Calculated properties

crystal, symmetry, method, lowest ω_opt(Γ) (< 0 if imaginary) [1/cm]
Ag1 Ca1 Pd1 Zn1, "R3m, #160", PET-OMAD-S (machine-learned potential), 79.78